Computed values

At the r²SCAN level, an O vacancy with added H and F near the interface of Si4O5N2 on Si(001) (a-Si4O5N2 side of interface 1, d = 0.3 Å) (remark: one site in one model; its depth differs with its charge; this method missed its lab check) shows a Si–H interatomic distance, q = 0 of 1.475 Å, an ωe of the Si-H stretch, charge state 0 of 2282 cm-1, a fundamental Si-H stretch frequency (anharmonic), charge state 0 of 2223 cm-1, a harmonic Si-D stretch wavenumber at charge state 0 of 1642 cm-1 and an anharmonic ν(Si-D), q = 0 of 1611 cm-1.